Computed values

An ordered monolayer of the carboxylic acid C7HF5O2 (R-COOH → RCOO* + H*, R = pentafluorophenyl, H* on a surface anion) on bare (101) surface of anatase TiO2 (surface density 2.07 molecules per nm², 2 in each cell) was studied in rev-vdW-DF2 (remark: this kind of calculation missed its lab check; such changes were mostly too negative), where its WF shift vs. uncoated substrate (flat-band vacuum-level step) equals -0.58 eV.
the reaction SiH3CH3* → SiH2CH3* + H* on Ni-terminated δ-Ni2Si(100) (axes b < a < c) precovered with 5.7 Cl per nm² (1.05 nm² cell) was studied in harmonic transition-state theory on rev-vdW-DF2 (remark: this method missed its lab check on clean surfaces' barriers; the layer rearranges into a higher form than its reference, and a lower one may exist; the saddle is mainly another motion than the bond's breaking), where its 300 °C reverse rate constant per site at unit coverages, log10(k/s⁻¹) equals 8.6.
Within G0W0@ωB97X-D3(BJ)//ωB97X-D3(BJ), gaseous MoF5(NHtBu) (name: (tert-butylamido)pentafluoromolybdenum) (remark: not checked against measurements) is found to have an ionisation energy of occupied level 25, counted from the highest, degenerate levels grouped of 35.6 eV and an ionisation energy of occupied level 26, counted from the highest, degenerate levels grouped of 36.5 eV.
the reaction Ru(Me-amd)2(CO)2* → Ru(Me-amd)(CO)2* + Me-amd* on Ru(10-15) precovered with 5.9 Si per nm² (1.69 nm² cell, Me-amd: N,N'-dimethylacetamidinate) was studied in r²SCAN+rVV10//rev-vdW-DF2 (remark: the same calculation in rev-vdW-DF2 missed its lab check on clean surfaces' barriers), where its Ea,app (from the gas-phase reactant) equals -3.53 eV and its difference in gas-referenced transition-state energy between the covered and clean surfaces (covered − clean) equals 2.80 eV.
An H atom (neighbours Ga at 1.58 Å (which has 3 O); nearest O at 2.52 and 2.66 Å) at an O vacancy with one H 3.4 Å away (charge -1; as H on metal; the missing O was bonded to 1 In, 1 Ga and 2 Zn; the metals nearest to the vacant site are In at 1.4 Å, In at 2.1 Å, In at 2.1 Å, Zn at 3.0 Å and Ga at 3.4 Å) in amorphous In-Ga-Zn oxide (In:Ga:Zn = 4:2:3) was studied in LAK on r²SCAN geometries (remark: such values missed their lab check, which had only other elements; a learned potential made the glass; metals trap two of the electrons, and in HSE06 such forms are almost never as stable as charge +1), where its ²H quadrupole coupling constant C_Q equals 0.069 MHz and its EFG tensor asymmetry equals 0.05.
Within transition-state theory on r²SCAN+rVV10, an isolated Co adatom at a close-packed step edge of Ag(100) (remark: this method missed its lab check on barriers) is found to have a hop frequency per pathway along the bottom of the step at 25 °C of 200000 s⁻¹, a hop frequency per pathway along the bottom of the step at 100 °C of 5.9e+06 s⁻¹, a hop frequency per pathway along the bottom of the step at 250 °C of 2.7e+08 s⁻¹ and a hop frequency per pathway along the bottom of the step at 400 °C of 2.3e+09 s⁻¹.
an isolated In adatom at the A-type step (square microfacet) of Au(111) was studied in transition-state theory on PBEsol with r²SCAN+rVV10's prefactor (remark: the same calculation in r2SCAN+rVV10 missed its lab check on barriers; the prefactor is assumed, and may be tenfold off), where its single-path rate of adatom descent at the step via atomic exchange at 25 °C equals 3.5e+09 s⁻¹, its single-path rate of adatom descent at the step via atomic exchange at 100 °C equals 1.1e+10 s⁻¹ and its single-path rate of adatom descent at the step via atomic exchange at 250 °C equals 4e+10 s⁻¹.
The etch step XeF2(g) → 2 F (each on 1 Ge) + Xe (near the surface, with no covalent bond to it) (XeF2 breaking its Xe-F bond) on bare Ge(111), with adatoms and rest atoms (2×2) (1.66 nm² supercell) was studied in HSE06-D3(BJ)//r²SCAN+rVV10 (remark: not checked against measurements), where its energy change on adsorption of the intact reactant (negative if bound) equals -0.39 eV and its product energy minus the sum of the isolated reactant energies equals -5.42 eV.
an oxygen vacancy close to the interface between amorphous SiO2 and (010) β-Ga2O3 (site 5.3 Å inside β-Ga2O3, measured from interface 1, coordinated by 3 Ga) was studied in HSE06 (remark: one site in one model; this method missed its lab check), where its isotropic Ga-69 hyperfine coupling constant of the atom with the largest spin density, charge state +1 equals 2102.7 MHz.
Within HISS, Zn_Si near the a-SiO2/a-InGaZnO4 interface (site in the amorphous SiO2 film, 0.8 Å off interface 2, CN = 4 (O)) (remark: one site in one model; a metastable level in HSE06; includes a wider rearrangement of the stack; involves a charge at which the stack's own anions bond to each other; not converged with the cell's size; the same calculation in HSE06 missed its lab check) is found to have a thermodynamic transition level ε(0/-1) relative to the valence band maximum of amorphous InGaZnO4 of 2.48 eV.
Within r²SCAN with semicore states, an O atom (bonded to 2 In and 2 Zn at 1.97 to 2.25 Å) in a-InZnO (In:Zn = 1:5) (quenched, defect-free, sample ID 5) (remark: such values missed their lab check; a learned potential made the glass) is found to have a C_Q (e²qQ/h) of ¹⁷O of 0.90 MHz.
the reaction Si2Cl6* → 2 SiCl3* on Si-terminated tetragonal MoSi2(112) precovered with 9.7 O per nm² (1.24 nm² cell) was studied in r²SCAN+rVV10//rev-vdW-DF2 (remark: the same calculation in rev-vdW-DF2 missed its lab check on clean surfaces' barriers; the surface itself rearranges; the layer rearranges into a lower form than its reference; counts from the reactant's rearranged layer; the top may be too high, as its layer is in a higher form than the reactant's; the search may have missed a lower arrangement of the layer; may include a further rebuilding of the surface; a lower path may have been missed; only an estimate, as no saddle converged), where its Ea from the adsorbed reactant equals 2.49 eV.
Within r2SCAN, a complex of a Be dopant on an In site and a P-site vacancy (Be_In–V_P) in InP (charge 0, Cs symmetry, local vibrational mode: the highest of 9) is found to have a fraction of the mode's kinetic energy localized on the defect's Be atom of 0.83, a squared amplitude of the normalised mass-weighted eigenvector on a P atom 2.17 Å from the defect Be, larger of 2 such values of 0.09, a lesser of the fractional contributions to the mode kinetic energy from the 2 P neighbours 2.17 Å away from the Be of the defect of 0.08 and an angle between ⟨110⟩ and the displacement of the defect Be atom of 2 °.
Within harmonic transition-state theory on r²SCAN+rVV10//rev-vdW-DF2, the dissociation of adsorbed HCOOH into adsorbed COOH and H on Rh(211) at an EtCp precoverage of 1.7 nm⁻² (1.78 nm² surface supercell) (remark: the same calculation in rev-vdW-DF2 missed its lab check on clean surfaces' barriers; any barrier to entering the layer is left out; the slab's lower magnetic state isn't used) is found to have a decadic logarithm of the reactive sticking coefficient at 300 °C in the absence of blocking by the layer of 0.0.
An N atom (in C8H21N2Si; bonded to 2 C and Si) of reacted SiH2(NEt2)2 (split into C8H21N2Si (on N and Si) and H (on Si)) on bare (0001) face of beta-Si3N4 (adsorbed at a surface density of 0.67 × 10¹⁴ per cm²) was studied in r²SCAN on r²SCAN+rVV10 geometries (remark: the surface is metastable, as it has a lower form; other products may be lower), where its ground-state Bader charge of N equals -1.57 e, its Bader charge on N in the core-hole state, including the charge of the hole equals -1.35 e and its adsorbate Bader electron gain in the core-hole state (overstates charge transfer) equals 0.21.
Within r2SCAN, BP (F-43m) with C on 6.25% of the P sites (2.7×10²¹ cm⁻³) (periodic array of neutral dopants, at the undoped r2SCAN lattice, no spin-orbit coupling) (remark: the same calculation in HSE06 missed its lab check) is found to have an optical effective mass of the undoped host at the same hole concentration in the rigid-band approximation of 0.446 m_e and a ħω_p (unscreened, undoped host in the RBA, equal hole density) of 2.88 eV.
Within r²SCAN+rVV10, a single Na adatom on Si(111), with one H on each top Si atom (remark: may depend on the cell and k-mesh) is found to have a shortest distance to an H atom at the most stable adsorption site of 2.27 Å, an adatom z coordinate at its ground-state site, with the clean surface's topmost atom at z = 0 of 0.36 Å and an unsigned Hirshfeld spin moment of the adatom in its ground-state adsorption site of 0.00 μ_B.
the reaction PH2* → PH* + H* on Al/Cu-terminated θ-CuAl2(101) was studied in r²SCAN+rVV10//rev-vdW-DF2 (remark: the same calculation in rev-vdW-DF2 missed its lab check), where its Ea from the adsorbed reactant equals 0.67 eV.
Be on Ga's site next to Hf on Ga's site in beta-Ga2O3 (C2/m) (charge +1, spin 1/2, on the Ga site with 4 O at a mean 1.84 Å and the Ga site with 6 O at a mean 2.00 Å, about C1 symmetry, nucleus: Hf with 6 O at 2.02 to 2.13 Å, part of the defect, 4.68 Å from the atom with the most spin) was studied in DD-PBE0 on HSE06 geometries, where its local spin population from Voronoi analysis equals 0.000 electrons.
The reaction SiH3* + H* → SiH4(g) (recombinative desorption) at an adatom and the nearest rest atom (N-SiH3 and In-H) on otherwise H-passivated InN(0001) slab with the 2×2 N-adatom structure (surface cell area 1.30 nm²) was studied in r²SCAN+rVV10 (remark: the reference surface relaxed to a lower form), where its qB(reacting In, TS) equals 1.46 e, its qB(reacting N, TS) equals -1.31 e, its qB(reacting H, TS) equals -0.72 e and its qB(reacting Si, TS) equals 2.76 e.
the second intermediate in the aqueous cleavage of the Si-O bond of SiF-O at a corner of the prism Si6O9, on the edge between its two triangles, whose other corners bear H (a cluster model of SiO2) by water (3 further explicit waters, in pure water, associative path; at this point: adduct) was studied in B3LYP-D4/C-PCM, where its distance between the central Si and the leaving O equals 1.674 Å.
Within harmonic transition-state theory on rev-vdW-DF2, the reaction CuI* + Al* → AlI* + Cu* on Al/Cu-terminated η2-CuAl(001) (axes b < c < a) (remark: this method missed its lab check on barriers) is found to have a log10 k_fwd (s⁻¹ per site, unit coverages) at 200 °C of 6.0, a log10 k_fwd (s⁻¹ per site, unit coverages) at 300 °C of 7.1, a log10 k_fwd (s⁻¹ per site, unit coverages) at 400 °C of 7.9 and a 300 °C reverse rate constant per site at unit coverages, log10(k/s⁻¹) of 10.8.
interstitial H in amorphous In-Si-O with an In/Si atomic ratio of 5/1 (site-averaged) was studied in r2SCAN (remark: a learned potential made the glass; not checked against measurements; some of its traps are shallow in r2SCAN, and may ionise in a larger cell), where its formation energy difference ΔEf (OH adjacent to two trapped electrons − hydride, q = -1) equals -0.66 eV.
The reaction Al(TMEDA)* + 3 F* → Al vacancy + AlF3(TMEDA)(g) (TMEDA = tetramethylethylenediamine) at a top Al atom (originally bonded to 6 F) on α-AlF3(01-12), six-coordinated site (surface unit cell of 1.92 nm²) was studied in ωB97M-V//r²SCAN+rVV10 (remark: not checked against measurements), where its etch product desorption energy equals 6.30 eV.
Within DD-PBE0 on HSE06 geometries, a complex of a F dopant on an O site and an In dopant on a Sn site (F_O–In_Sn) in tetragonal rutile SnO2 (charge +1, spin 1/2, about Cs symmetry, nucleus: In with 5 O at 2.06 to 2.29 Å and 1 F at 2.32 Å, part of the defect, 2.29 Å from the atom with the most spin) is found to have an e²Qq/h of ¹¹⁵In of 264 MHz and a local spin population from Voronoi analysis of -0.005 electrons.
The reaction O-H* + O-Al(NMe2)2* → (O)2Al(NMe2)* + HNMe2 (later ligand exchange; following O-H* + Al(NMe2)3 → O-Al(NMe2)2* + HNMe2; the grafted Al is bonded to one O and one OH of the surface) on SiO2 (amorphous, OH coverage 4.1 nm⁻²) (1.45 nm² surface cell) was studied in RPBE//r²SCAN+rVV10 (remark: r2SCAN+rVV10 missed its lab check on barriers; may be largely strain; one patch of a glass that a learned potential made), where its forward barrier, largest rise from a minimum to a saddle point equals 0.37 eV and its transition-state energy relative to the adsorbed products equals 0.59 eV.
The reaction B-O + H2 → B-H + H-O of one molecule with one B-O bond in Si30B8O72 model of borosilicate glass with four B for every 15 Si (one site chosen for a low-lying TS, bond length 1.37 Å, attacked B neighbors: 3 O, leaving O neighbors: 1 B + 1 Si, B–O–Si angle: 125°) was studied in r²SCAN+rVV10 (remark: this method missed its lab check on reaction energies; the glass is a bond-switching model; the attacked bond doesn't fully break), where its ΔGr (T = 25 °C, pi = 1 bar for every gas) equals 1.43 eV, its ΔGr (T = 400 °C, pi = 1 bar for every gas) equals 1.89 eV and its ΔGr (T = 900 °C, pi = 1 bar for every gas) equals 2.51 eV.
Mn on In's site in ZnInGaO4 (R3m) (ordered model, charge +1, 3 unpaired electrons, no free-carrier scattering, 1e20 defects/cm³, averaged over directions) was studied in r²SCAN + T-matrix and Boltzmann transport (remark: this method missed its lab check on dopants that give free carriers; the defect's scattering is probably a little low; leaves out scattering by the defect's spin or reorientation; the change in the bonds probably reaches beyond the atoms calculated; the real, disordered material conducts heat much less well), where its LTC at 300 K with the defect modelled solely by changes in interatomic force constants equals 22.2 W/mK.
an MFM capacitor at 0 V (ferroelectric: tetragonal P4mm PbTiO3 (001), both electrodes: Cr (001)) (16 cation planes thick, ending in TiO2 below and PbO above, bcc Cr strained to fit the film, abrupt single-domain model, polarized away from the top interface, at the interface that the polarization points toward) was studied in r²SCAN+rVV10 (remark: not checked against measurements), where its vertical distance between the outermost film cations and the electrode's surface plane equals 1.77 Å, its out-of-plane buckling of the electrode's atomic layer adjacent to the film equals 0.00 Å, its QTAIM charge per unit area on the closer half of the electrode equals 2.21 e/nm², its average net charge on the film's outermost oxygen atoms from Bader analysis equals -1.27 e and its z(outermost O) − z(outermost cations) in the film (z pointing outward) equals -0.18 Å.
Bi impurity in MoN (Pnma, orthorhombic) (chemical potentials bounded by the elemental phases or spontaneous vacancy formation, competing compounds not considered) was studied in r2SCAN (remark: this method missed its lab check; the perfect host can distort, which makes this less sure; this route is in doubt), where its Q (V_Mo mechanism, equilibrium, Mo-rich, from the most stable site) equals 2.64 eV and its equilibrium activation energy Q for diffusion via Mo vacancies in the N-rich limit, measured from its lowest-energy site equals 1.61 eV.
Within ωB97X-D3(BJ), the ReF6 + SiH2Cl2 → ReClF5 + SiH2ClF TS (ligand exchange, gas phase) (via the spin-doublet route) is found to have an imaginary frequency magnitude of 144 cm-1, a Hirshfeld fragment charge (first reactant) of -0.08 e and a net spin population (α − β) on the first reactant moiety of 0.99.
Within r²SCAN+rVV10, polar orthorhombic (Pca21) HfO2 with La on 3.12% of the cation sites, Y on 3.12% of the cation sites and compensating vacancies on 1.56% of the O sites (stress-free, one quasi-random Hf30LaYO63 cell) is found to have an ECN(La) of 6.3, an average bond length lav of La of 2.398 Å, an ECN(Hf) of 6.7, an average bond length lav of Hf of 2.129 Å, an ECN(Y) of 6.8 and an average bond length lav of Y of 2.263 Å.